SrCu2 (P6/mmm) by HSE -> heat of formation -0.06 eV per atom
PtGaF6 (C2/m) by vdW-DF3-opt1 (remark: doubtful: it includes the strain energy of another functional's geometry) -> heat of formation -1.81 eV per atom
LiCsSe (P-6m2) by r²SCAN -> heat of formation -1.34 eV per atom
stannite ZnCu2SiTe4 (I-42m) by optB88-vdW -> heat of formation -0.13 eV per atom